Calculated properties

At the GGA-PBEsol level, InAl3BP5 [No. 160] shows a V/N of 19.6 Å³ per atom.

According to GW (G0W0 from r²SCAN), CsCu2F3 [No. 71] has a calculated band gap of 1.99 eV.

According to GGA-PBEsol, ZrNiAl [P63/mmc] has a density of states within about 0.2 eV of the Fermi energy of 0.530 states/eV per atom, an arithmetic mean of the Voigt and Reuss shear moduli of 37.38 GPa, a Young's modulus (Voigt–Reuss–Hill average) of 103.2 GPa, a c11 of 196.3 GPa, a c12 of 173.7 GPa and a c13 of 73.08 GPa.

At the DFT-LDA level, Si2SnGe [Cc] (+2% uniaxial strain along [001]) shows a strain energy E_s of 3.696 meV atom⁻¹ and a σ_uniaxial (tensile > 0) of 2.575 GPa.